Calculated properties

At the binary-encounter-Bethe (BEB) theory on Hartree-Fock orbitals with an ωB97M-V threshold level, gaseous InCl(NEt2) (name: chloro(diethylamido)indium) (remark: not checked against measurements) shows a peak total electron-impact ionization cross section of 19.9 Å² and an electron energy at the peak of the ionization cross section of 74 eV.